Simulation summary

- interstitial H near the interface of SiO2 on the polar faces of 4H-SiC, 4.1 Å into the amorphous SiO2 from interface 2, the C face, (000-1), of 4H-SiC against SiO2, bonded to 1 O at charge +1, bonded to 1 Si at charge -1: HISS (remark: one site in one model; the same calculation in HSE06 missed its lab check) thermodynamic charge-state transition energy (+1/-1) measured from the valence band top of 4H-SiC 3.35 eV